## t-ZrO2 (001) slab in vacuum (P42/nmc, 8 cation layers), indexed in a 3.6 × 3.6 × 5.2 Å basis, double-sided H2O adsorption, 2 per side per 26 Å² cell
PBEsol on r2SCAN+rVV10 geometries results
remark: not checked against measurements; it may have no barrier to the lower form; sensitive to the arrangement of H; only metastable
size of the vacuum-level shift from one face to the other: 0.01 eV

## t-HfO2 (100) slab in vacuum (P42/nmc, 8 cation layers), indexed in a 3.6 × 3.6 × 5.2 Å basis, double-sided HCl adsorption, 1 per side per 37 Å² cell
r2SCAN+rVV10 results
remark: not checked against measurements; sensitive to the arrangement of H
size of the vacuum-level shift from one face to the other: 0.00 eV

## unsupported 6-cation-layer Hf0.5Zr0.5O2 (001) slab cleaved from the monoclinic P21/c phase, Hf planes alternating with Zr planes, HF coverage: 2 per 27 Å² cell on each face
r2SCAN+rVV10 results
remark: not checked against measurements; sensitive to the arrangement of H
size of the vacuum-level shift from one face to the other: 1.24 eV
change in ionization potential relative to the bare film (from the bulk VBM, averaged over both surfaces): -0.31 eV